Calculated properties

GGA-PBEsol gives a coherent rutile TiO2/HfO2 multilayer with periodic (100) stacking (3 + 1 cation layers per period, relaxed at zero stress, P2) (remark: not checked against measurements) a lowest zone-center optical phonon frequency of the 48-atom cell without LO-TO splitting of 50 cm^-1 and a highest Γ-point optical phonon frequency (48-atom cell, without LO-TO splitting) of 816 cm^-1.